formula & symmetry & system & method & remark & result \\
\hline
SnSiO4 & P-421m & neutral O vacancy (4-fold site), 24-atom cell & DFT-PBEsol & - & mean outward relaxation of the nearest neighbours around the defect -0.149 angstrom; maximum host-atom displacement Δr$_{max}$ 0.548 angstrom \\
spinel cobalt chromite & - & neutral Co monovacancy ($\mathrm{V_{Co}}$), 28-atom cell & DFT-r2SCAN & - & mean outward relaxation of the nearest neighbours around the defect 0.115 angstrom; maximum host-atom displacement Δr$_{max}$ 0.115 angstrom \\
Sn2SiC & R3m & neutral Sn vacancy (4-fold site), 28-atom cell & DFT (LDA) & - & mean outward relaxation of the nearest neighbours around the defect -0.535 angstrom; maximum host-atom displacement Δr$_{max}$ 0.685 angstrom \\
ZrSeTe & P3m1 & neutral Te monovacancy ($\mathrm{V_{Te}}$), 27-atom cell & PBE+D3(BJ) & - & mean outward relaxation of the nearest neighbours around the defect 0.271 angstrom; maximum host-atom displacement Δr$_{max}$ 0.277 angstrom \\
SnGe$_{3}$Si$_{8}$ & P1 & neutral Si monovacancy ($\mathrm{V_{Si}}$) (site 5 of 8), 24-atom cell & DFT-r2SCAN & - & mean outward relaxation of the nearest neighbours around the defect -0.582 angstrom; maximum host-atom displacement Δr$_{max}$ 2.124 angstrom \\
ordered Sn$_{0.1}$Si$_{0.9}$ & Cm & neutral Si monovacancy ($\mathrm{V_{Si}}$) (site 5 of 9), 30-atom cell & DFT-r2SCAN & - & mean outward relaxation of the nearest neighbours around the defect -0.173 angstrom; maximum host-atom displacement Δr$_{max}$ 0.416 angstrom \\
ordered AlP$_{0.4}$As$_{0.6}$ & R3m & neutral As monovacancy ($\mathrm{V_{As}}$) (site 3 of 3), 40-atom cell & DFT-PBEsol & - & mean outward relaxation of the nearest neighbours around the defect -0.250 angstrom; maximum host-atom displacement Δr$_{max}$ 0.527 angstrom \\
ordered In$_{0.5}$Al$_{0.5}$Sb & P$\bar{4}$m2 & neutral In on the Al site ($\mathrm{In_{Al}}$), under +1% of biaxial strain in the (001) plane, 32-atom cell & DFT-PBEsol & - & mean outward relaxation of the nearest neighbours around the defect 0.121 angstrom; maximum host-atom displacement Δr$_{max}$ 0.121 angstrom \\
ordered PtS$_{0.5}$Te$_{0.5}$ & - & neutral Te monovacancy ($\mathrm{V_{Te}}$) in a sheet, 36-atom cell & DFT (LDA) & doubtful: a reported test of magnetic order or of stability may not show what is said of it & mean outward relaxation of the nearest neighbours around the defect -0.038 angstrom; maximum host-atom displacement Δr$_{max}$ 0.877 angstrom \\
ordered SnS$_{1.25}$Te$_{0.75}$ & Cm & neutral S monovacancy ($\mathrm{V_{S}}$) (site 2 of 4), 24-atom cell & DFT-PBEsol & - & mean outward relaxation of the nearest neighbours around the defect 0.065 angstrom; maximum host-atom displacement Δr$_{max}$ 0.525 angstrom \\
Ge3Si3N8 & R-3m & neutral Si vacancy (6-fold site), 28-atom cell & DFT-PBE & - & mean outward relaxation of the nearest neighbours around the defect 0.136 angstrom; maximum host-atom displacement Δr$_{max}$ 0.136 angstrom \\
ordered Si$_{0.5}$Ge$_{0.5}$ & Cm & neutral Ge on the Si site ($\mathrm{Ge_{Si}}$) (next to 3 Ge and 1 Si), 36-atom cell & DFT-PBEsol & - & mean outward relaxation of the nearest neighbours around the defect 0.038 angstrom; maximum host-atom displacement Δr$_{max}$ 0.041 angstrom \\
Ge7Si5 & P3m1 & neutral Ge vacancy (site 5 of 7), 48-atom cell & DFT-r2SCAN & - & mean outward relaxation of the nearest neighbours around the defect -0.241 angstrom; maximum host-atom displacement Δr$_{max}$ 0.270 angstrom \\
ordered Nb$_{3}$Al$_{0.5}$Ga$_{0.5}$ & Pm$\bar{3}$ & neutral Al monovacancy ($\mathrm{V_{Al}}$), 32-atom cell & DFT-r2SCAN & - & mean outward relaxation of the nearest neighbours around the defect 0.015 angstrom; maximum host-atom displacement Δr$_{max}$ 0.023 angstrom \\
ordered GaSe$_{0.75}$S$_{0.25}$ & P3m1 & neutral Se monovacancy ($\mathrm{V_{Se}}$) (site 3 of 3), 32-atom cell & PBE+D3(BJ) & - & mean outward relaxation of the nearest neighbours around the defect -0.228 angstrom; maximum host-atom displacement Δr$_{max}$ 0.234 angstrom \\
Ta4NbN5 & P-6m2 & neutral Ta vacancy (site 2 of 2), 40-atom cell & DFT-r2SCAN & - & mean outward relaxation of the nearest neighbours around the defect 0.070 angstrom; maximum host-atom displacement Δr$_{max}$ 0.155 angstrom \\
B11 TiCu & - & neutral Ti monovacancy ($\mathrm{V_{Ti}}$), 32-atom cell & DFT-PBE & doubtful: the result may have an error that comes from the set-up or the analysis & mean outward relaxation of the nearest neighbours around the defect -0.066 angstrom \\
WSSe & P-6m2 & neutral S vacancy (site 2 of 2), 36-atom cell & PBE+D3(BJ) & - & mean outward relaxation of the nearest neighbours around the defect -0.041 angstrom; maximum host-atom displacement Δr$_{max}$ 0.042 angstrom \\
InGa$_{2}$AlO$_{6}$ & R3 & neutral Ga monovacancy ($\mathrm{V_{Ga}}$) (site 1 of 2), 40-atom cell & DFT-PBE & - & mean outward relaxation of the nearest neighbours around the defect 0.182 angstrom; maximum host-atom displacement Δr$_{max}$ 0.262 angstrom \\
ordered Ga$_{0.25}$Al$_{0.75}$N & R$\bar{3}$m & neutral Ga monovacancy ($\mathrm{V_{Ga}}$), 32-atom cell & DFT-PBE & - & mean outward relaxation of the nearest neighbours around the defect 0.081 angstrom; maximum host-atom displacement Δr$_{max}$ 0.081 angstrom \\
ordered Hg$_{0.5}$Zn$_{0.5}$Te & R3m & neutral Te on the Zn site ($\mathrm{Te_{Zn}}$), 28-atom cell & DFT-PBEsol & - & mean outward relaxation of the nearest neighbours around the defect 0.271 angstrom; maximum host-atom displacement Δr$_{max}$ 0.416 angstrom \\
chi-phase Re$_{24}$Ti$_{5}$ & - & neutral Ti monovacancy ($\mathrm{V_{Ti}}$) (next to 15 Re and 1 Ti), 29-atom cell & DFT-PBEsol & - & mean outward relaxation of the nearest neighbours around the defect -0.025 angstrom; maximum host-atom displacement Δr$_{max}$ 0.130 angstrom \\
Ti$_{2}$CuAl & Pmmm & neutral Cu monovacancy ($\mathrm{V_{Cu}}$), 32-atom cell & DFT-PBE & - & mean outward relaxation of the nearest neighbours around the defect 0.025 angstrom; maximum host-atom displacement Δr$_{max}$ 0.118 angstrom \\
MgZrInC & P$\bar{6}$m2 & neutral In on the Mg site ($\mathrm{In_{Mg}}$), 32-atom cell & DFT-r2SCAN & - & mean outward relaxation of the nearest neighbours around the defect 0.025 angstrom; maximum host-atom displacement Δr$_{max}$ 0.065 angstrom \\